Calculated properties

Compound; Space group; System; Method; Calculated E_gap [eV]; measured
CdMgSn; P4/nmm; on the lattice of CdMnSn; HSE06; 0.0; -
VNi3; Fmmm; -; HISS; 0.0; -
tetragonal BaTiO3; P4mm, #99; -0.8% (110) biaxial strain; r2SCAN; 2.2; unstrained BaTiO3 (tetragonal, P4mm): band gap 3.3 eV
HfNb3C4; Pm-3m; -; rSCAN; 0.0; -
orthorhombic BaSrNi4; Immm, #71; -; HSE06; 0.0; -
ZrTiV4Mo6; C2/m; -; r2SCAN; 0.0; -
cubic Mg4Se3O; Pm-3m, #221; -; HSE06; 2.5; -
HfO2; Pca21; -3% biaxial strain in the (001) plane, other dimensions held; r²SCAN0; 7.3; unstrained HfO2 (phase not stated): band gap 5.8 eV
orthorhombic BaSi2; Pnma; -3% uniaxial strain along [010], other dimensions held; CAM-B3LYP; 4.1; unstrained BaSi2 (Pnma): band gap 1.3 eV
4H-ZnS; -; -; AM05; 2.2; band gap 3.85 eV (4H)
cubic ZnMgPtSb; F-43m, #216; lattice parameters set to LiMgPtSb values; N12-SX; 0.0; -
K2H2Se; C2/c; -; LDA; 3.6; -
orthorhombic Cd4S3Se; Pmm2, #25; -; r2SCAN; 1.3; -
orthorhombic Ga5As4P; Imm2, #44; -; r2SCAN; 1.2; GaP0.2As0.8 (alloy, F-43m): band gap 1.65 eV (300 K, direct, electroreflectance)
trigonal SiRu2O6; P-31m, #162; -; HSE06; 0.0; -
trigonal GeSn2; P3m1, #156; uniaxial strain ∥ [0001]: +1.5%; HSE06; 0.0; -